When the (110) surface of CaHf4Zn5 (P4/mmm) (9.4 Å film) is calculated with DFT (r2SCAN), the mean NN distance is 2.814 angstrom, the film thickness (nucleus to nucleus) is 8.171 angstrom and the shortest interatomic distance is 2.724 angstrom.
We ran DFT (r2SCAN) on an In3Ga2As3Sb2(010) slab (Imm2) (6.5 Å thin film) and found that its mean NN distance is 2.611 angstrom, its film thickness (nucleus to nucleus) is 5.197 angstrom and its shortest interatomic distance is 2.455 angstrom.
When an intermetallic UPtAl(10-10) slab (P-62m) (5.9 Å thin film) is calculated with DFT-PBEsol, the mean NN distance is 2.675 angstrom, the film thickness (nucleus to nucleus) is 4.756 angstrom and the shortest interatomic distance is 2.591 angstrom.
When a slab cut parallel to the (010) plane of Ag2Cu2TeO6 (approximately 9 Å thick, indexed in the ordered unit cell, with Zn on the outermost Cu sites) is calculated with DFT-PBEsol, the mean NN distance is 1.987 angstrom, the out-of-plane distance between the outermost atoms is 7.074 angstrom and the nearest-neighbour separation between a substitutional atom and the host film is 1.942 angstrom.
When a slab cut parallel to the (110) plane of Cu8Sb (copper antimonide) (roughly 11 Å in thickness, outermost Cu sites occupied by Mn) is calculated with DFT-PBEsol, the mean NN distance is 2.540 angstrom, the out-of-plane distance between the outermost atoms is 9.474 angstrom and the nearest-neighbour separation between a substitutional atom and the host film is 2.572 angstrom.
We ran hybrid DFT (HSE06) on the (110) facet of BaPdS2 (barium palladium sulfide) (Cmcm) (11.3 Å thin film) and found that its mean NN distance is 2.536 angstrom, its film thickness (nucleus to nucleus) is 9.511 angstrom and its shortest interatomic distance is 2.331 angstrom.
When the (001) surface of Ta5Ru6Pt (Immm) (6.3 Å film) is calculated with DFT (r2SCAN), the mean NN distance is 2.626 angstrom, the film thickness (nucleus to nucleus) is 4.558 angstrom and the shortest interatomic distance is 2.584 angstrom.
We ran DFT-PBEsol on the (11-20) surface of Y2PdAs2 (P63mc) (8.5 Å film) and found that its mean NN distance is 2.664 angstrom, its film thickness (nucleus to nucleus) is 6.686 angstrom and its shortest interatomic distance is 2.440 angstrom.
We ran DFT (r2SCAN) on an intermetallic La5IrGa2(100) slab (Pbam) (19.8 Å thin film) and found that its mean NN distance is 2.971 angstrom, its film thickness (nucleus to nucleus) is 19.08 angstrom and its shortest interatomic distance is 2.663 angstrom.
When an intermetallic TiNiCu2(001) slab (P4/nmm) (10.4 Å thin film) is calculated with DFT (r2SCAN), the mean NN distance is 2.523 angstrom, the film thickness (nucleus to nucleus) is 9.350 angstrom and the shortest interatomic distance is 2.480 angstrom.
When an intermetallic Ni3Sn(0001) slab (P6_3/mmc) (8.4 Å thin film) is calculated with DFT (r2SCAN), the mean NN distance is 2.518 angstrom, the film thickness (nucleus to nucleus) is 6.675 angstrom and the shortest interatomic distance is 2.486 angstrom.
When a 2D sheet of InAlCl6 (indium aluminum chloride) (C2) (3-layer slab) is calculated with HSE06+D3, the mean NN distance is 2.354 angstrom, the out-of-plane distance between the outermost atoms is 14.95 angstrom and the average layer spacing d_avg is 6.101 angstrom.
When the (101) surface of Ta5Rh4Pd (P4/mmm) (5.6 Å film) is calculated with DFT (r2SCAN), the mean NN distance is 2.647 angstrom, the film thickness (nucleus to nucleus) is 5.561 angstrom and the shortest interatomic distance is 2.594 angstrom.
We ran DFT (r2SCAN) on the (010) surface of NaNiO2 (Pmmn) (11.3 Å film) and found that its mean NN distance is 1.987 angstrom, its film thickness (nucleus to nucleus) is 9.308 angstrom and its shortest interatomic distance is 1.850 angstrom.
We ran DFT (r2SCAN) on the (110) facet of Ta2S3 (tantalum sulfide) (P2_1/m) (8.6 Å thin film) and found that its mean NN distance is 2.367 angstrom, its film thickness (nucleus to nucleus) is 7.877 angstrom and its shortest interatomic distance is 2.268 angstrom.
When a 2D sheet of ScHf3Te8 (scandium hafnium telluride) (C2/m) (1 monolayer) is calculated with rVV10, the mean NN distance is 2.916 angstrom, the out-of-plane distance between the outermost atoms is 3.598 angstrom and the lattice parameter a is 7.988 angstrom.